Computed values

compound, space group, case, method, remark, result
4H-SiC, P63mc, "P on Si's site next to Ti on Si's site, 4H polytype, charge 0, spin 1/2, on the quasi-cubic site of Si and the quasi-cubic site of Si, about C1 symmetry, nucleus: Si with 4 C at 1.84 to 1.91 Å, 3.02 Å from the atom with the most spin", HSE06, the isotropic part lacks core polarization, isotropic HFCC of ²⁹Si -35.5 MHz; silicon-29 dipolar hyperfine coupling constant (A∥ − A_iso)/2 -0.94 MHz
Si₀.₅Ge₀.₅(100)-2×1 with one F saturating the dangling bond of each dimer atom, -, "etch step (*Ge)(*Si)GeF2 + H(g) → (*Ge)GeHF2 + *Si• (H• breaking the Ge-Si back bond, from the Ge side; once the site has reacted with 1 F2), at a site with one Ge that starts bonded to F at 1.72, F at 1.78, Si at 2.40 and Ge at 2.43 Å, whose 2.40 Å bond breaks, 1.22 nm² cell", HSE06-D3(BJ)//r2SCAN+rVV10, "its k-points omit Γ, so the gap may be too wide; one random arrangement of the alloy", "calculated Eg of the thin slab before reaction, surface states included 1.91 eV; slab valence band maximum (VBM) including surface states, relative to vacuum, before reaction -7.36 eV; lowest unoccupied level of the slab relative to the vacuum level before reaction -5.45 eV"
BiSbTe₃, #10, "point defect Sc_Sb, chemically ordered alloy, elemental reservoirs (Δμi = 0 for all species)", rev-vdW-DF2 with HSE06 band edges, an unsure finite-size correction; not checked against measurements, defect formation enthalpy with the Fermi energy at midgap -2.61 eV; defect charge state q (EF at midgap) 0.00 e
Si2CN4, Aea2, Gd on C's site, r2SCAN with HSE06 band edges, an unsure finite-size correction; the host's gap may be too narrow; this method missed its lab check; 4f levels left out, (3+/2+) defect level above the top of the valence band 1.12 eV; (3+/2+) defect level below the bottom of the conduction band 4.65 eV
"the aqueous cleavage of the Si-C bond of Si(OH)3-CH2F (a cluster model of a low-k film, as made or after a plasma) by water", -, "3 further explicit waters, in pure water, associative path", ωB97M-V/SMD//B3LYP-D4, this method missed its lab check, "effective activation Gibbs energy at 25 °C (maximum rise above the lowest preceding minimum, reactants included) 177.4 kJ/mol; lg(k/s⁻¹) per bond from Eyring theory in pure H2O at 25 °C -18.3"
CCHCHCC* dissociation into CCHCHC* and C* on Ir(100), -, -, r2SCAN+rVV10//rev-vdW-DF2, not checked against measurements, ΔE of reaction with adsorbates at infinite separation -0.50 eV
"Si₃H₈(ads) → SiH₃SiHSiH₃(ads) + H(ads) on Mo₃Si(110) (Si termination, Br precoverage 7.4 nm⁻²)", -, lateral cell area: 1.35 nm², optB88-vdW//rev-vdW-DF2, the same calculation in rev-vdW-DF2 missed its lab check on clean surfaces' barriers; the saddle has no imaginary mode on a rigid slab; it binds differently on the clean surface, "transition-state energy relative to that on the clean surface, both referenced to the gas phase 2.20 eV"
the gas-phase silylation Ni(CH2CHCH2)Cp + SiHCl3 → Ni(SiCl3)Cp + CH3CHCH2, -, -, PBE0-D3(BJ)//ωB97X-D3(BJ), not checked against measurements; a ground state's spin is unsure, enthalpy of reaction at 298 K 28.1 kJ/mol
reaction Ni(tmeda)Cl2* → NiCl2* + tmeda* on Al/Ni-terminated NiAl(110) precovered with 6.1 Cl per nm², -, "1.64 nm² cell, tmeda: tetramethylethylenediamine", harmonic transition-state theory on RPBE//rev-vdW-DF2, "the barrier may be too high, as the path starts above the reactants' lowest state; the search may have missed a lower arrangement of the layer; the path may rise further; only an estimate, as no saddle converged; may be too fast, as any rise to the separated fragments isn't counted; may be bound too weakly, as this method favours another spin", log10 of the forward rate coefficient in s⁻¹ at 200 °C -2.0; log10 of the forward rate coefficient in s⁻¹ at 300 °C 0.5; log10 of the forward rate coefficient in s⁻¹ at 400 °C 2.3
AlCl₂* + CuCl* -> AlCl₃* + Cu* on Al/Cu-terminated η2 CuAl (001) (lattice parameters b < c < a), -, -, r2SCAN+rVV10//rev-vdW-DF2, this method puts whole depositions too far uphill, ΔE of reaction with adsorbates at infinite separation 0.16 eV
one Mg atom on free-standing monolayer 1H-WSe2 with two neighbouring Se vacancies in the upper face, -, -, r2SCAN+rVV10, not checked against measurements; assumes that the spin changes freely, "top-to-bottom penetration barrier (Eb) from the as-landed adsorbed state 3.58 eV; Eb(bottom→top) through the sheet, referenced to the landing site 2.50 eV"
IrSi, #62, "interstitial P (Pᵢ) diffusion, P on the Si site with that atom kicked out in the ground state, along the fastest diffusion direction, [010], PH₃ and H₂ at 1 bar each, assuming a dilute solution and no compound formation", r2SCAN + harmonic transition-state theory, "not checked against measurements; the lowest interstitial has a host atom off its site, which may take a high barrier to reach; in the undisturbed crystal it would dissolve less, bind to vacancies more strongly and perhaps move faster; one saddle of the network is mostly a move of host atoms, with an assumed prefactor; one hop wasn't confirmed by a DFT saddle, so a barrier may be higher", base-10 logarithm of the permeability in atoms per meter per second at 100 °C -21.0; base-10 logarithm of the permeability in atoms per meter per second at 400 °C -1.5; base-10 logarithm of the permeability in atoms per meter per second at 800 °C 7.6
CO adsorbed on bare Nb(110), -, "coverage 0.81 per nm², intact", RPBE, the same calculation in r2SCAN+rVV10 missed its lab check, adsorption energy E_ads (negative = exothermic) -2.08 eV
amorphous 1:3:6 indium-gallium-zinc oxide, -, "O atom (bonded to 1 Ga and 3 Zn; 3.35 Å from the defect) at an O vacancy (charge 0; the missing O was bonded to 2 Ga and 2 Zn; nearest metals Ga at 1.5 Å, Zn at 1.6 Å, Zn at 2.3 Å, Ga at 2.7 Å and Ga at 3.5 Å)", r2SCAN, "such values missed their lab check; a learned potential made the glass; the sign means little, as η is near 1", ¹⁷O quadrupole coupling constant (C_Q) 2.05 MHz; ηQ 0.99
α-Al2O3, R-3c, "Te on O's site, net spin 0 μB at charge +4 and 1 μB at charge +3", HISS, "it has rearranged away from the named sites; one charge is never the lowest (negative U); an unsure charge correction; such barriers missed their lab check, and real ones can be far lower", "nonradiative electron capture barrier in the Marcus approximation, charge state +4 before capture 1.98 eV; classical hole-capture energy barrier from the crossing of the configuration-coordinate curves, initial charge +3 1.03 eV; ΔEb for h⁺ capture (Marcus), initial charge state +3 0.83 eV"
N on C's site with added H near the interface of nitrided SiO2 on the polar faces of 4H-SiC, -, "Si-face 4H-SiC(0001)/nitrided SiO₂ interface 1, 6.4 Å on the 4H-SiC side", HSE06, one site in one model; a metastable level; the passivant doesn't stay bonded at the defect; this method missed its lab check, Fermi level above the 4H-SiC VBM at which charge states +1 and 0 have equal formation energy 0.46 eV